Simulation summary

At the HSE06 with spin-orbit coupling where it matters, at 300 K level, the lead tin oxide PbSn3O8 (P2) (carriers: both) shows a density-of-states mass of the electrons in HSE06 of 0.20 mₑ and a density-of-states mass of the holes in HSE06 of 6.50 mₑ.

At the HSE06 with spin-orbit coupling where it matters, at 300 K level, the ruthenium beryllium silicide RuBeSi (Fdd2) shows a density-of-states mass of the electrons in HSE06 of 3.03 mₑ.

At the HSE06 with spin-orbit coupling where it matters, at 300 K level, chalcopyrite zinc silicon phosphide shows a density-of-states mass of the electrons in HSE06 of 0.43 mₑ.

At the HSE06 with spin-orbit coupling where it matters, at 300 K level, ScAlCO (P63mc) shows a density-of-states mass of the electrons in HSE06 of 1.85 mₑ.

According to HSE06 with spin-orbit coupling where it matters, at 300 K, HgGa2Si6Se2 (P-3m1) has a density-of-states mass of the electrons in HSE06 of 1.86 mₑ.

According to HSE06 with spin-orbit coupling where it matters, at 300 K, sphalerite zinc(II) selenide has a density-of-states mass of the electrons in HSE06 of 0.14 mₑ.

At the HSE06 with spin-orbit coupling where it matters, at 300 K level, VRhGe (F-43m) shows a density-of-states mass of the electrons in HSE06 of 1.10 mₑ.

According to HSE06 with spin-orbit coupling where it matters, at 300 K, GeSbS (P2221) (carriers: electrons) has a density-of-states mass of the electrons in HSE06 of 1.11 mₑ.

According to HSE06 with spin-orbit coupling where it matters, at 300 K, rock-salt PbSe (Fm-3m) has a density-of-states mass of the electrons in HSE06 of 0.15 mₑ.

At the HSE06 with spin-orbit coupling where it matters, at 300 K level, InGaF6 (Fm-3m) shows a density-of-states mass of the electrons in HSE06 of 0.43 mₑ.

According to HSE06 with spin-orbit coupling where it matters, at 300 K, Zr3W3Sb4Te10 (R3m) (carriers: electrons) has a density-of-states mass of the electrons in HSE06 of 1.47 mₑ.

According to HSE06, ZnInON (Pca21) has a density-of-states mass of the electrons in HSE06 of 0.15 mₑ, a complexity factor of the electrons in HSE06 of 0.9, an electron mass in HSE06, in the lightest direction of 0.14 mₑ, an electron mass in HSE06, in the heaviest direction of 0.16 mₑ, an assured complexity factor of the electrons in HSE06 of 0.9 and an assured density-of-states mass of the electrons in HSE06 of 0.15 mₑ.

At the HSE06 with spin-orbit coupling where it matters, at 300 K level, antimony oxysulfide (Pnma) (carriers: electrons) shows a density-of-states mass of the electrons in HSE06 of 0.68 mₑ.

At the HSE06 with spin-orbit coupling where it matters, at 300 K level, Ge2SeS (P21/m) (carriers: electrons) shows a density-of-states mass of the electrons in HSE06 of 1.24 mₑ.

According to HSE06 with spin-orbit coupling where it matters, at 300 K, Be3SiAs2Se2 (P-4m2) has a density-of-states mass of the electrons in HSE06 of 0.73 mₑ.

At the HSE06 level, HgGeF6 (P-1) shows a density-of-states mass of the electrons in HSE06 of 0.46 mₑ, a complexity factor of the electrons in HSE06 of 1, an electron mass in HSE06, in the lightest direction of 0.44 mₑ, an electron mass in HSE06, in the heaviest direction of 0.50 mₑ, a least vertical distance from the electrons' band to the next, near its edge, in HSE06 of 1.82 eV and an assured complexity factor of the electrons in HSE06 of 1.

According to HSE06 with spin-orbit coupling where it matters, at 300 K, SrCdO2 (Pnma) has a density-of-states mass of the electrons in HSE06 of 0.31 mₑ.

At the HSE06 with spin-orbit coupling where it matters, at 300 K level, Sc4C3 (I-43d) shows a density-of-states mass of the electrons in HSE06 of 0.94 mₑ.

At the HSE06 with spin-orbit coupling where it matters, at 300 K level, the calcium zirconium tin nitride Ca2ZrSnN4 (R-3m) shows a density-of-states mass of the electrons in HSE06 of 1.30 mₑ.

According to HSE06 with spin-orbit coupling where it matters, at 300 K, the hafnium tin sulfide HfSn2S4 (C2/m) has a density-of-states mass of the electrons in HSE06 of 1.84 mₑ.

At the HSE06 with spin-orbit coupling where it matters, at 300 K level, AlGeSi2Te (R-3m) shows a density-of-states mass of the electrons in HSE06 of 1.74 mₑ.

According to HSE06 with spin-orbit coupling where it matters, at 300 K, the calcium copper phosphide CaCuP (P63/mmc) has a density-of-states mass of the electrons in HSE06 of 2.51 mₑ.

At the HSE06 with spin-orbit coupling where it matters, at 300 K level, the yttrium carbide Y4C3 (I-43d) shows a density-of-states mass of the electrons in HSE06 of 0.71 mₑ.

At the HSE06 with spin-orbit coupling where it matters, at 300 K level, ordered In0.5Al0.5S (I4/mcm) shows a density-of-states mass of the electrons in HSE06 of 0.23 mₑ.

According to HSE06 with spin-orbit coupling where it matters, at 300 K, Al3BC (P63/mmc) has a density-of-states mass of the electrons in HSE06 of 0.65 mₑ.

At the HSE06 with spin-orbit coupling where it matters, at 300 K level, the ruthenium zirconium germanide Ru2ZrGe (Fm-3m) shows a density-of-states mass of the electrons in HSE06 of 4.29 mₑ.